DFT results

Na₂TlGaSe₆ (space group Cm) was studied in DFT-r2SCAN (remark: doubtful: the gap is so narrow that the bands may be inverted), where its electron effective mass equals 0.17 m₀. Within rVV10, Al4TeSeS2Br4 (space group P1) is found to have an electron effective mass of 0.42 m₀. LaNaSeTe (space group R3̄m) was studied in DFT-PBEsol, where its electron effective mass equals 1.60 m₀. Within DFT-r2SCAN, LiScPb₂O₆ (space group R3) is found to have an electron effective mass of 0.42 m₀. Within mBEEF, CdAlAsTe (space group R3m) is found to have an electron effective mass of 0.11 m₀. Within DFT-r2SCAN, CsScCdBr₆ (space group P312) (remark: doubtful) is found to have an electron effective mass of 1.51 m₀. Within TASK, Cd2Si2P3Bi (space group C2) is found to have an electron effective mass of 0.24 m₀. V₄Co₄SiGe₃ (space group P4̄3m) was studied in TASK, where its electron effective mass equals 0.42 m₀. BaPbTe₂ (space group R3̄m) was studied in GLLB-SC, where its electron effective mass equals 0.25 m₀. ordered Li₃Sb₀.₅As₀.₅ (space group P4/mmm) (SL with (m, n) = (1, 1)) was studied in DFT-PBEsol, where its electron effective mass equals 0.34 m₀. Ag₃Al₂GaO₆ (space group C2/m) was studied in DFT-r2SCAN, where its electron effective mass equals 0.46 m₀. Within AM05, lithium aluminum disulfide (LiAlS₂) (space group R3̄m) is found to have an electron effective mass of 0.51 m₀. lead tungstate (PbWO₄) (space group Cmcm) was studied in MS-B86bl (remark: doubtful), where its electron effective mass equals 0.59 m₀. Na₃AgCl₃Br (space group Pm3̄m) was studied in DFT-r2SCAN, where its electron effective mass equals 0.36 m₀. KIBr (space group C2/m) was studied in DFT-r2SCAN, where its electron effective mass equals 0.98 m₀. YAgS₂ (space group C2) was studied in vdW-DF3-opt1, where its electron effective mass equals 0.47 m₀.